Computed values

When a slab model of the monoclinic HfO2 (001) surface (P21/c, free-standing, 8 cation layers) (equilibrium in-plane lattice, per-area values based on the as-cut area, adsorbate-free) is calculated with PBEsol on r2SCAN+rVV10 geometries (remark: not checked against measurements), the specific surface energy (mean of both faces) is 1.57 J/m², the energy with respect to the bulk monoclinic (P21/c) phase is 322.6 meV per cation and the abs(E_vac(top face) − E_vac(bottom face)) is 0.00 eV.